Calculated properties

With r²SCAN, we obtain for AlB3O6 [P1] a net magnetization of 0.00 μ_B/atom.
Calculations on Li4Sn3O8 [C2/m] with r²SCAN yield a net magnetization of 0.00 μ_B/atom.
Calculations on CaThNi4 [F-43m] with r²SCAN yield a net magnetization of 0.00 μ_B/atom.
Calculations on YSn [I4_1/amd] with r²SCAN yield a net magnetization of 0.00 μ_B/atom.
With r2SCAN+rVV10, we obtain for CaBiO2Cl [P4mm] a net magnetization of 0.00 μ_B/atom.
Calculations on CsCuSe3 [P-1] with r²SCAN yield a net magnetization of 0.00 μ_B/atom.
With GGA-PBE, we obtain for Ni3InH [P63/mmc] a net magnetization of 0.00 μ_B/atom.
With r2SCAN+rVV10, we obtain for Cu2ZnSiSe4 [Pmn2_1] a net magnetization of 0.00 μ_B/atom.
With GGA-PBE, we obtain for Y2ScB5 [Cmcm] a net magnetization of 0.00 μ_B/atom.
Calculations on Cr3O4 [I4_1/amd] with r2SCAN+U yield a net magnetization of 0.00 μ_B/atom.
Calculations on FeGeP [Pmn2_1] with r²SCAN yield a net magnetization of 0.00 μ_B/atom.
With GGA-PBE, we obtain for scheelite-type BaWO4 a net magnetization of 0.00 μ_B/atom.